{"compound": "orthorhombic LiRh₃", "space_group": "Imm2", "method": "r²SCAN + Boltzmann transport", "remark": "this method missed its lab check", "electron mean free path λ along a at 295 K, from the ρλ product and the phonon-limited resistivity [nm]": 6.22, "b-axis electron mean free path at 295 K, ρλ/ρph [nm]": 5.33, "electron mean free path λ along c at 295 K, from the ρλ product and the phonon-limited resistivity [nm]": 5.72, "electron mean free path along [100], weighted by contribution to the current, at 295 K [nm]": 6.96, "current-weighted electron mean free path along the b axis at 295 K [nm]": 5.97, "electron mean free path along [001], weighted by contribution to the current, at 295 K [nm]": 6.33}